At the r²SCAN level, InSbO4 (space group #65) (at 300 K) shows a phononic part of the thermal conductivity for heat flow along the crystallographic a axis of 37 W/mK, a lattice thermal conductivity κ_l in the b direction of 17 W/mK and a phonon thermal conductivity parallel to c of 46 W/mK.
At the r²SCAN level, CuSc5S8 (space group F-43m) (at 600 K) shows a lattice thermal conductivity κ_L of 2.1 W/mK, an isotopically pure κ_ph of 2.2 W/mK, a lattice thermal conductivity κ_L for 100 nm grains of 1.6 W/mK, a thermal diffusivity α (lattice only) of 1.1 mm²/s, a C_V per unit volume of 1.91 MJ/(m³ K) and a heat-capacity-weighted anharmonic linewidth (% of frequency) of 4.7.
At the r²SCAN level, Sr2NH (space group #166) (at 300 K) shows a phononic part of the thermal conductivity for heat flow along the crystallographic a axis of 8.8 W/mK, a lattice thermal conductivity κ_l in the b direction of 8.8 W/mK and a phonon thermal conductivity parallel to c of 4.2 W/mK.
At the r²SCAN level, Ba2WN3 (space group #2) (at 600 K) shows a phononic part of the thermal conductivity for heat flow along the crystallographic a axis of 1.2 W/mK, a lattice thermal conductivity κ_l in the b direction of 1.3 W/mK and a phonon thermal conductivity parallel to c of 1.5 W/mK.
According to r2SCAN+rVV10, Hg2OI (space group C2/c) (at 300 K) has a lattice thermal conductivity κ_L of 0.73 W/mK, an isotopically pure κ_ph of 0.73 W/mK, a lattice thermal conductivity κ_L for 100 nm grains of 0.68 W/mK, a thermal diffusivity α (lattice only) of 0.48 mm²/s, a C_V per unit volume of 1.52 MJ/(m³ K) and a heat-capacity-weighted anharmonic linewidth (% of frequency) of 5.0.
According to r²SCAN, Y2Ti4O11 (space group #15) (at 300 K) has a phononic part of the thermal conductivity for heat flow along the crystallographic a axis of 1.9 W/mK, a lattice thermal conductivity κ_l in the b direction of 3.0 W/mK and a phonon thermal conductivity parallel to c of 2.4 W/mK.
According to r²SCAN, ZrIrSb (space group F-43m) (at 600 K) has a lattice thermal conductivity κ_L of 9.2 W/mK, an isotopically pure κ_ph of 9.4 W/mK, a lattice thermal conductivity κ_L for 100 nm grains of 6.5 W/mK, a thermal diffusivity α (lattice only) of 4.8 mm²/s, a C_V per unit volume of 1.93 MJ/(m³ K) and a heat-capacity-weighted anharmonic linewidth (% of frequency) of 0.69.
According to r2SCAN+rVV10, LiHgPO4 (space group #113) (at 600 K) has a lattice thermal conductivity κ_L of 2.2 W/mK, an isotopically pure κ_ph of 2.2 W/mK, a lattice thermal conductivity κ_L for 100 nm grains of 1.9 W/mK, a thermal diffusivity α (lattice only) of 0.73 mm²/s, a C_V per unit volume of 3.03 MJ/(m³ K) and a heat-capacity-weighted anharmonic linewidth (% of frequency) of 6.0.
At the r2SCAN+U level, Ba4YMn3O12 (space group #166) (at 600 K) shows a phononic part of the thermal conductivity for heat flow along the crystallographic a axis of 1.1 W/mK, a lattice thermal conductivity κ_l in the b direction of 1.1 W/mK and a phonon thermal conductivity parallel to c of 1.4 W/mK.
At the r2SCAN+rVV10 level, α-HIO3 (at 300 K) shows a phononic part of the thermal conductivity for heat flow along the crystallographic a axis of 1.7 W/mK, a lattice thermal conductivity κ_l in the b direction of 2.6 W/mK and a phonon thermal conductivity parallel to c of 2.2 W/mK.
According to r²SCAN, Ba3Hf2ZrO9 (space group #164) (at 300 K) has a lattice thermal conductivity κ_L of 5.9 W/mK, an isotopically pure κ_ph of 5.9 W/mK, a lattice thermal conductivity κ_L for 100 nm grains of 4.6 W/mK, a thermal diffusivity α (lattice only) of 2.5 mm²/s, a C_V per unit volume of 2.36 MJ/(m³ K) and a heat-capacity-weighted anharmonic linewidth (% of frequency) of 2.5.
At the r²SCAN level, Nd3TaO7 (space group #20) (at 600 K) shows a phononic part of the thermal conductivity for heat flow along the crystallographic a axis of 1.4 W/mK, a lattice thermal conductivity κ_l in the b direction of 1.6 W/mK and a phonon thermal conductivity parallel to c of 2.5 W/mK.
At the r2SCAN+U level, VSb2O5 (space group Pnma) (at 300 K) shows a phononic part of the thermal conductivity for heat flow along the crystallographic a axis of 5.0 W/mK, a lattice thermal conductivity κ_l in the b direction of 1.8 W/mK and a phonon thermal conductivity parallel to c of 0.96 W/mK.
According to r²SCAN, NdTm3S6 (space group #11) (at 600 K) has a lattice thermal conductivity κ_L of 1.8 W/mK, an isotopically pure κ_ph of 1.8 W/mK, a lattice thermal conductivity κ_L for 100 nm grains of 1.4 W/mK, a thermal diffusivity α (lattice only) of 1.0 mm²/s, a C_V per unit volume of 1.77 MJ/(m³ K) and a heat-capacity-weighted anharmonic linewidth (% of frequency) of 3.7.
At the r²SCAN level, AlVO4 (space group #12) (at 600 K) shows a phononic part of the thermal conductivity for heat flow along the crystallographic a axis of 6.5 W/mK, a lattice thermal conductivity κ_l in the b direction of 9.6 W/mK and a phonon thermal conductivity parallel to c of 5.5 W/mK.
According to r²SCAN, orthorhombic inverse perovskite Ca3GeO (space group #62) (at 600 K) has a lattice thermal conductivity κ_L of 1.5 W/mK, an isotopically pure κ_ph of 1.6 W/mK, a lattice thermal conductivity κ_L for 100 nm grains of 1.5 W/mK, a thermal diffusivity α (lattice only) of 0.80 mm²/s, a C_V per unit volume of 1.94 MJ/(m³ K) and a heat-capacity-weighted anharmonic linewidth (% of frequency) of 5.7.